Within r2SCAN+rVV10, α-PbO2-type TiO2 with 1 Sc for Ti and 1 Sb for Ti in 16 formula units (lowest arrangement found, stress-free, space group P1) (remark: not checked against measurements; the α-PbO2-type cell's phonons weren't tested) is found to have a shortest lattice constant of 4.560 Å, a middle lattice constant of 4.923 Å, a longest lattice constant of 5.522 Å, a volume per formula unit of 30.99 Å³ and a largest displacement from an ideal site of 0.16 Å.
the defect-pyrochlore polymorph of RbNbO$_{3}$ (stress-free, space group Cc) was studied in r2SCAN+rVV10 (remark: not checked against measurements; the defect-pyrochlore cell's phonons weren't tested), where its shortest lattice constant equals 10.690 Å, its middle lattice constant equals 10.704 Å, its longest lattice constant equals 10.727 Å, its volume per formula unit equals 76.71 Å³ and its largest displacement from an ideal site equals 0.14 Å.